Task: estimate the result of a mean-field microkinetic model on r²SCAN+rVV10//rev-vdW-DF2 (worse than guessing on published processes) for thermal ALD of copper films on the Cu(111) substrate by sequential exposures to [Cu(acac)2] and (CH₃)₂NNH₂ (doses: 10 Pa for 2 s then 100 Pa for 10 s, with 5 s purges, acac: acetylacetonate) (remark: this model missed its lab check; the precursor already loosens a ligand as it lands; the model has no sink for the precursor's carbon, so any that stays limits growth; saturation is unsure, as dense layers rebuild the surface; self-limited growth, with solid C favoured).
Answer: net number of Cu atoms deposited per unit area per cycle at 400 °C 0.77 atoms/nm²